Calculations on intermetallic ZrIrIn$_5$ [P4/mmm, tetragonal] with r2SCAN yield a Drude plasma frequency of 5.00 eV, a root mean square (RMS) electron velocity on the Fermi surface of 7.50 ×10⁵ m/s, a ρλ of 15.4 ×10⁻¹⁶ Ω m², a plasma frequency along the direction where it is lowest of 3.64 eV, a max. plasma freq. of 5.56 eV and a ρλ product along the best axis of 12.6 ×10⁻¹⁶ Ω m².